crystal  space group  theory  electronic DOS in a window of about ±0.2 eV centered on the Fermi energy [states/eV per atom]
ordered HgAlSe0.5Te1.5  C2  PBEsol+D3  0.439